Computed values

Task: estimate the r2SCAN with independent particles and HSE06's gap, at 589 nm result for calcium zinc oxysulfide in No. 186 (gap: HSE06, wavelength: 589, thickness: 500).
Answer: index of refraction at λ = 589 nm (if hν is below the direct bandgap) 2.15 and optical birefringence at λ = 589 nm (provided ħω is below the direct bandgap) 0.113

Task: estimate the r2SCAN with independent particles and HSE06's gap, at 589 nm result for breyite (calcium metasilicate) in No. 2 (gap: HSE06, wavelength: 589, thickness: 500).
Answer: index of refraction at λ = 589 nm (if hν is below the direct bandgap) 1.67 and optical birefringence at λ = 589 nm (provided ħω is below the direct bandgap) 0.007

Task: estimate the r2SCAN with independent particles and HSE06's gap, at 589 nm result for Ba5(BO3)3Br in No. 20 (gap: HSE06, wavelength: 589, thickness: 500).
Answer: index of refraction at λ = 589 nm (if hν is below the direct bandgap) 1.78 and optical birefringence at λ = 589 nm (provided ħω is below the direct bandgap) 0.007